Crystal, Space group, System, Functional, Result
C₃MnY₃, Cmcm, -, r²SCAN, partial DOS of Y 4d states at EF per eV and Y atom 0.45; partial DOS of Mn 3d states at EF per eV and Mn atom 0.63; partial DOS of C 2p states at EF per eV and C atom 0.14
FeN₄Zr₆, Cmcm, -, r²SCAN, number of electrons in occupied 3d states per Fe atom 6.8; DOS-weighted average of E − EF over occupied Fe 3d states -2.00 eV; number of electrons in occupied 4d states per Zr atom 2.7; DOS-weighted average of E − EF over occupied Zr 4d states -3.03 eV; number of electrons in occupied 2p states per N atom 4.1; DOS-weighted average of E − EF over occupied N 2p states -5.07 eV
Hg₃STe₂, Imm2, -, r²SCAN+rVV10, Hg–S nearest-neighbor distance 2.54 angstrom; Hg–Te nearest-neighbor distance 2.81 angstrom
Ag₂Ga₉La₃, Immm, -, r²SCAN, free-carrier plasma energy without interband screening 3.50 eV; lowest of the three principal unscreened plasma energies 3.07 eV; lowest plasmon excitation energy 13.42 eV; negative of the ratio of the real to the imaginary part of the permittivity at 633 nm 0.01; percentage of solar radiation absorbed by an opaque slab 38 %; visible light transmission (VLT) through a 10 nm film 16 %
Ba₄Br₃Sb, P2/c, -, r²SCAN+rVV10, g(EF) 0.48 per eV per atom
Au₄Ba₃Ga₂Mg₂, P-3m1, -, r²SCAN, ε1 at 633 nm -8.4; imaginary permittivity ε″ at 633 nm 17
Br₃FI₄Tl₈, C2/m, -, r²SCAN+rVV10, avg. Bader charge (Tl) 0.64 e; avg. Bader charge (I) -0.58 e; avg. Bader charge (Br) -0.66 e; avg. Bader charge (F) -0.83 e
AgGe₂In₃Y₃, P-62m, -, r²SCAN, C_abs/V of a small sphere in water (400–700 nm) 12 μm²/μm³; C_abs/V of a small sphere in water (700–1350 nm) 4.8 μm²/μm³
MoPdZr₂, P4/mmm, -, r²SCAN, g(EF) 0.82 per eV per atom
Ca3Hf3WN8, R-3m, -, r²SCAN, avg. Bader charge (Ca) 1.47 e; avg. Bader charge (Hf) 2.40 e; avg. Bader charge (W) 2.58 e; avg. Bader charge (N) -1.77 e
C14H14N4O7, P21, -, r²SCAN+rVV10, avg. Bader charge (C) 0.41 e; avg. Bader charge (H) 0.12 e; avg. Bader charge (O) -0.81 e; avg. Bader charge (N) -0.44 e
TiIr4Ga3, Pmma, 193Ir Mössbauer spectrum, r²SCAN, mean IS (vs. metallic Ir) -0.56 mm/s
BaBi₂Rh₂, Fddd, -, r²SCAN+rVV10, free-carrier plasma energy without interband screening 2.15 eV; lowest of the three principal unscreened plasma energies 1.95 eV; lowest plasmon excitation energy 10.81 eV; negative of the ratio of the real to the imaginary part of the permittivity at 633 nm 0.01; percentage of solar radiation absorbed by an opaque slab 51 %; visible light transmission (VLT) through a 10 nm film 37 %
Fr₂NiSe₂, Immm, -, r²SCAN+rVV10, Ni–Se nearest-neighbor distance 2.39 angstrom; Fr–Se nearest-neighbor distance 3.68 angstrom
Ba₂MgScSe₅, Cmc2₁, -, r²SCAN+rVV10, stiffness coefficient c44 10.3 GPa; stiffness coefficient c55 22.4 GPa; stiffness coefficient c66 18.6 GPa
IrYZr, P-62m, -, r²SCAN, average Bader volume of Y 16.0 Å³; average Bader volume of Zr 16.6 Å³; average Bader volume of Ir 34.1 Å³